1. ScIrIn [P-62m]: r2SCAN meta-GGA electrons per atom (filled shells, In 5p) 2.3, band centre from the Fermi level (filled shells, In 5p) -3.04 eV
2. Ba2Au3InAl4 [P-4m2]: r2SCAN meta-GGA width of hyperbolic range 0.00 eV, mean interband ε2 from 800 to 2500 nm 31
3. BaCaReN3 [P63/mmc]: r²SCAN shifted to the HSE06 gap onset of direct absorption at 1 per μm 3.69 eV, calculated onset above band gap 0.37 eV, onset of direct absorption at 10 per μm 4.14 eV, direct absorption at 589 nm 0.00 per μm, efficiency of an ideal solar cell 0.5 μm thick by direct absorption 0.6 %
4. Ca2PdAu6 [P-3m1]: r2SCAN meta-GGA energy of formation -0.56 eV/atom
5. La₃Pt₄Ge₄ [#71]: r2SCAN meta-GGA states at the Fermi level 0.60 per eV per atom
6. Cs₂Ni₃S₄ [#194]: r²SCAN+rVV10 electron density of states mass 5.6 m_e, effective density of conduction states at 300 K 3.3e+20 per cm³, distance to the next conduction band 0.00 eV, hole mass 2.6 m_e, hole density of states mass 6.8 m_e, effective density of valence states at 300 K 4.4e+20 per cm³
7. ScMg₃Au₂ [#26]: r2SCAN meta-GGA states at the Fermi level 0.51 per eV per atom
8. Zn4FeSe5 [R3m]: r2SCAN meta-GGA mean Bader charge (Zn) 0.83 e, mean Bader charge (Fe) 0.96 e, mean Bader charge (Se) -0.86 e
9. Ba₆AgIn₅ [#65]: r2SCAN meta-GGA absorption of a small sphere in water (400 to 700 nm) 32 μm²/μm³, absorption of a small sphere in water (700 to 1350 nm) 6.9 μm²/μm³
10. Ca7Sn3N2 [Cmmm]: r2SCAN meta-GGA mean Bader charge (Ca) 1.35 e, mean Bader charge (Sn) -1.78 e, mean Bader charge (N) -2.05 e
11. CeCoCl₆ [#2]: r²SCAN+U+rVV10 volume 25.6 Å³/atom
12. C₁₂H₂₄MnN₁₀O₈ [#2]: r²SCAN+rVV10 energy above hull 184 meV/atom, cohesive energy 4.48 eV/atom, density 1.62 g/cm³
13. BaGe2S5 [Fd-3m]: r²SCAN + spin-orbit coupling valence spin splitting 0.00 meV, valence spin splitting coefficient α 0.00 eV Å, conduction spin splitting 0.00 meV, conduction spin splitting coefficient α 0.00 eV Å
14. ErTaO₄ [#13]: r²SCAN shifted to the HSE06 gap (remark: 4f levels left out) onset of direct absorption at 1 per μm 6.14 eV, calculated onset above band gap 0.44 eV, onset of direct absorption at 10 per μm 6.37 eV, direct absorption at 589 nm 0.00 per μm, efficiency of an ideal solar cell 0.5 μm thick by direct absorption 0.0 %
15. YCuZnP₂ [#156]: r2SCAN meta-GGA bulk over shear modulus 1.84, longitudinal sound speed 5.70 km/s, transverse sound speed 3.20 km/s, mean sound speed 3.56 km/s, Debye temperature 406 K, minimum lattice thermal conductivity 0.99 W/(m K)
16. AgGaMo₂O₈ [#164]: r2SCAN meta-GGA hole mass (along c) 9.8 m_e
17. La₅O₄(TeO₃)₂I₃ [#12]: r2SCAN meta-GGA nearest neighbours (Te–O) 1.85 Å, nearest neighbours (La–O) 2.34 Å, nearest neighbours (La–I) 3.44 Å
18. HfNb₄Sb₄ [#87]: r2SCAN meta-GGA plasma frequency 2.67 eV, rms Fermi velocity 3.67 ×10⁵ m/s, resistivity times mean free path 26.9 ×10⁻¹⁶ Ω m², lowest plasma frequency 2.09 eV, highest plasma frequency 3.55 eV, resistivity times mean free path along best axis 16.3 ×10⁻¹⁶ Ω m²
19. FeB4 [P63/mmc]: r2SCAN meta-GGA calculated band gap 0.00 eV; vs observed: FeB4 (phase not stated): band gap = 0 eV (a metal, no gap)
20. RuCu5Zn6 [Immm]: r2SCAN meta-GGA electrons per atom (filled shells, Ru 4d) 8.1, band centre from the Fermi level (filled shells, Ru 4d) -2.05 eV, electrons per atom (filled shells, Cu 3d) 9.8, band centre from the Fermi level (filled shells, Cu 3d) -3.40 eV, electrons per atom (filled shells, Zn 3d) 10, band centre from the Fermi level (filled shells, Zn 3d) -7.62 eV
21. CuAuS₄ [#11]: r2SCAN meta-GGA energy above hull 37 meV/atom, cohesive energy 3.29 eV/atom, density 5.50 g/cm³, formation energy with spin-orbit coupling -0.109 eV/atom
22. YNb₂Ru₂ [#139]: r2SCAN meta-GGA permittivity at 633 nm (ε1) 7.0, permittivity at 633 nm (ε2) 21
23. Y₆SnGe₂Te₃ [#12]: r²SCAN+rVV10 colour CIELAB (L*) 67, colour CIELAB (a*) 1, colour CIELAB (b*) 3, colour CIELAB (C*) 3
24. C₁₄H₁₄O₂Se [#2]: r²SCAN+rVV10 mean Bader charge (C) 0.09 e, mean Bader charge (H) 0.06 e, mean Bader charge (O) -1.20 e, mean Bader charge (Se) 0.25 e